Fe₂GaIrO₆ (space group Ibca, orthorhombic); r2SCAN+U; E_f -1.56 eV atom⁻¹
CoFe₆IrPt (space group P3̄m1, trigonal); DFT-r2SCAN; E_f -0.18 eV atom⁻¹
AgI₂In (space group P4̄2₁m, tetragonal); r2SCAN+rVV10; E_f -0.28 eV atom⁻¹
Ga₂Ni₂O₅ (space group P2₁/m, monoclinic); r2SCAN+U; E_f -1.75 eV atom⁻¹
CSn (space group R3̄m, rhombohedral); r2SCAN+rVV10; E_f 0.80 eV atom⁻¹
Bi₃S₅ (space group P2₁/m, monoclinic); r2SCAN+rVV10; E_f -0.41 eV atom⁻¹
K₂MgO₄Si (space group C222₁, orthorhombic); DFT-r2SCAN; E_f -2.66 eV atom⁻¹
Ca5Zr3Ge6SiTeO28 (space group Pm); DFT-r2SCAN; E_f -2.63 eV atom⁻¹
Mn₅Sc₂ (space group C2, monoclinic); DFT-r2SCAN; E_f -0.09 eV atom⁻¹
AuCuGeSe₃ (space group P2₁/c, monoclinic); r2SCAN+rVV10; E_f -0.20 eV atom⁻¹
BFeTa (space group P6̄2m, hexagonal); DFT-r2SCAN; E_f -0.56 eV atom⁻¹
Ag2S2O5 (space group P1); r2SCAN+rVV10; E_f -0.94 eV atom⁻¹
La₂O₆PdSi (space group P1̄, triclinic); DFT-r2SCAN; E_f -2.92 eV atom⁻¹
La4Co5Ru (space group P-1); DFT-r2SCAN; E_f -0.07 eV atom⁻¹
FNW (space group P4/nmm, tetragonal); DFT-r2SCAN; E_f -1.16 eV atom⁻¹
MnVSiO4 (space group Pnma); r2SCAN+U; E_f -2.57 eV atom⁻¹
In₂O₆RuSr (space group P3̄m1, trigonal); DFT-r2SCAN; E_f -1.71 eV atom⁻¹
Al₂B₂MnMo₂ (space group Cmmm, orthorhombic); DFT-r2SCAN; E_f -0.42 eV atom⁻¹
AlBGaN₃ (space group R3m, rhombohedral); DFT-r2SCAN; E_f -0.87 eV atom⁻¹
BaBi₂Ti₂ (space group I4/mmm, tetragonal); DFT-PBEsol; E_f -0.40 eV atom⁻¹
AlCLi₃O₇Si (space group P2₁/m, monoclinic); DFT-HSE06; E_f -2.43 eV atom⁻¹
N₂NbTi (space group R3̄m, rhombohedral); DFT-r2SCAN; E_f -1.54 eV atom⁻¹
SiTi₄ (space group C2/m, monoclinic); DFT-r2SCAN; E_f -0.40 eV atom⁻¹
BaMoO₆Sn (space group P4₂/mmc, tetragonal); DFT-r2SCAN; E_f -2.23 eV atom⁻¹